First-principles data

bare Ta(110), surface Ta atom (bonded to 10 Ta, and to O of the adsorbate; level with the adsorbate-free surface's top heavy atom; one of 2 alike) beside reacted EtOH (split into C2H5O (on Ta) and H (on Ta)), coverage 0.81 per nm² by r2SCAN+rVV10 (remark: other products may be lower) -> length of the shortest tantalum–tantalum bond 2.79 Å, longest Ta–Ta bond 3.31 Å, surface–adsorbate Ta–O bond length 2.22 Å